First-principles data

Within DFT-r2SCAN, GaHfSe (#129) is found to have a resistivity times mean free path, ρλ (along c) of 89.90 10⁻¹⁶ Ω m².
Within DFT-r2SCAN, Zn3Rh2Y (#191) is found to have a phonon-limited resistivity at 300 K of 16 μΩ cm.
Within DFT-HSE06, Hf3Si4C7 (R3m) is found to have a calculated smallest direct gap of 1.738 eV.
Within HSE12s, Pb2Si3 (C2/m) is found to have a calculated band gap of 0.0 eV.
Within DFT (LDA), Cd2Pb2S3Te (#8) (under uniaxial strain of -0.8% in the [010] direction) (remark: doubtful: it relaxed to a cell whose proportions differ from the given one's by over 8%) is found to have a volume of 24 Å³/atom.
Within DFT (LDA), Sc2YN3 (Pmmn) is found to have a formation energy of -2.2 eV/atom.
Within DFT-HSE06, Cs2TeCl4Br2 (#139) (remark: without LO-TO splitting) is found to have a highest zone-center phonon frequency of 272 cm-1.
Al3RuWTi (#38) was studied in SevenNet-0 (machine-learned potential), where its volume equals 15 Å³/atom.
Within optB86b-vdW, Sn2ZrSe6 (#12) is found to have a density of states within about 0.2 eV of the Fermi level of 0.206 states/eV per atom.
Within DFT-HSE06, Zn3Cd2Se4Te (#160) (at the lattice parameters of Mg2Zn3Se4Te) is found to have a calculated band gap of 0.8 eV.
GaIn3Ca2Te8 (#6) was studied in DFT-HSE06, where its lattice constant a equals 6.738 Å, its lattice constant b equals 11.59 Å, its lattice constant c equals 6.817 Å, its density equals 5.300 g/cm³, its mean distance to the nearest neighbour equals 2.816 Å and its β of the conventional cell equals 116.9 °.
Within N12, CuCaB (#187) (remark: doubtful: it relaxed to a cell whose proportions differ from the given one's by over 8%) is found to have a lowest optical phonon at the zone centre (negative if imaginary) of 189.3 cm⁻¹.